First-principles data

Compound & Symmetry & Functional & Remark & Excess enthalpy over a mechanical mixture of F$\bar{4}$3m TiPdSn and F$\bar{4}$3m ZrPdSn [meV atom⁻¹] \\
\hline
ZrTi3Pd4Sn4 & P-43m & r²SCANh & doubtful: it includes the strain energy of another functional's geometry & 11.11 \\